Simulation summary

r2SCAN+U gives ludwigite-type Ni2AlO2(BO3) a magnetic moment of 0.00 μB per atom.